Computed values

With vdW-DF3-opt1, we obtain for argutite (germanium oxide) a theoretical largest Eg near the Fermi energy of 1.359 eV and a theoretical highest occupied to lowest unoccupied eigenvalue gap of 1.359 eV. Experimentally, it has a band gap of 4.68 eV (rutile).
With hybrid DFT (HSE06), we obtain for cubic monocalcium silicate perovskite (space group Pm-3m, #221) a theoretical largest Eg near the Fermi energy of 5.820 eV and a theoretical highest occupied to lowest unoccupied eigenvalue gap of 5.820 eV.
With hybrid DFT (HSE06), we obtain for tetragonal zircon bismuth orthovanadate (space group I4_1/amd, #141) a theoretical largest Eg near the Fermi energy of 3.728 eV and a theoretical highest occupied to lowest unoccupied eigenvalue gap of 3.728 eV.
Calculations on the S_O defect (site 1 of 3) in yttrium gallium oxide (YGaO3) (space group C2/c, #15) (1 in every 24 substituted) with hybrid DFT (HSE06) yield a theoretical largest Eg near the Fermi energy of 4.495 eV and a theoretical highest occupied to lowest unoccupied eigenvalue gap of 4.495 eV.